1. Au2TiCO in Amm2: DFT (PBEsol) formation energy 0.3 eV/atom
2. ordered Ga₀.₅Al₀.₅P₀.₅Sb₀.₅ in Pmm2, under biaxial strain of +1% in the (010) plane: DFT-LDA energy relative to the unstrained cell 2.095 meV/atom, mean in-plane stress, positive in tension 1.415 GPa
3. BIn₂PSb₂ in P3m1: DFT (PBE) bulk modulus 53 GPa
4. Zn6SSe5 in P3m1: PET-MAD-S 1.6 (machine-learned potential) lowest optical phonon at the zone centre (negative if imaginary) 33.47 cm⁻¹
5. InN₇Sc₅Y in Cm, under biaxial strain of -1% in the (001) plane: DFT (PBEsol) lattice constant a 10.56 Å, lattice constant b 3.191 Å, lattice constant c 9.720 Å, density 5.366 g/cm³, mean distance to the nearest neighbour 2.217 Å, shortest distance from Y to its first shell of neighbours 2.315 Å
6. ordered W₀.₂₅Mo₀.₇₅Se₀.₅Te₁.₅ in P-6m2, +2.25% shear, axes [11-20] and [1-100]: PBE0@PBE calculated band gap 1.4 eV
7. CGe₁₁ in Cm: DFT (PBE) formation energy 0.2 eV/atom
8. WRuSi in P-62m: r2SCAN+rVV10 density of states at the Fermi level 1.137 states/eV per atom
9. ordered Hf₀.₆Ti₀.₄N in R-3m: rSCAN (remark: doubtful: it includes the strain energy of another functional's geometry) formation energy -2.0 eV/atom
10. MoNaO₂ in R-3m, under biaxial strain of +1.2% in the (0001) plane: DFT (PBE) volume 11 Å³/atom
11. Al₃As₇Ga₄ in Cm, under biaxial strain of +2.4% in the (100) plane: GFN1-xTB (tight binding) volume 24 Å³/atom
12. BaPbHf2O6 in Pmm2: DFT (PBEsol) (remark: doubtful) hole mass (harmonic mean over directions) 1.545 m_e
13. aluminum chloride in C2/m, under biaxial strain of +1.2% in the (001) plane: PBE+D3(BJ) lowest optical phonon at the zone centre (negative if imaginary) 110.3 cm⁻¹, mean electronic relative permittivity 3.065, long-wavelength refractive index (mean over directions) 1.751 [expt.: unstrained AlCl3 (C2/m): refractive index = 1.56 (at 589 nm)]
14. Al₂As₃In₂N in R3m: DFT (PBE) density of states within about 0.2 eV of the Fermi level 0.089 states/eV per atom
15. IrLi₃Mn₂O₆ in C2/m: PBE+U volume 10 Å³/atom
16. ordered Mg₀.₅Zn₀.₅Se in P-4m2, under biaxial strain of +1% in the (100) plane: LAK electron effective mass 0.19 m_e